Computed values

- MgMnHfS4 (Imma): r²SCAN bulk modulus 72 GPa
- NbRuVW (F-43m): r²SCAN bulk modulus 254 GPa